Simulation summary

compound  case  method  remark  C_Q (e²qQ/h) of ⁷¹Ga [MHz]
amorphous InGaZnO4  Ga atom (bonded to 4 O; 3.34 Å from the defect) at interstitial H (charge -1; as H on metal; nearest metals In at 1.9 Å, In at 2.0 Å, Ga at 3.2 Å, Ga at 3.3 Å and Ga at 3.4 Å)  HSE06 on r2SCAN geometries  such values missed their lab check; a learned potential made the glass; usually not the lowest form at this charge; includes a lasting rearrangement of the glass  21.2